Calculated properties

Q: What does harmonic transition-state theory on RPBE//rev-vdW-DF2 give for the reaction Rh(CH2CHCH2)(CO)2* → Rh(CO)2* + CH2CHCH2* on Rh(111) precovered with 6.0 NH per nm² (1.01 nm² cell) (remark: the barrier may be too high, as the path starts above the reactants' lowest state; the layer rearranges into a higher form than its reference, and a lower one may exist; DFT didn't follow the whole path; may be too fast, as any rise to the separated fragments isn't counted)?
A: The log10(sr) at 300 °C, with sr the reactive sticking coefficient without blocking by the layer is -17.8.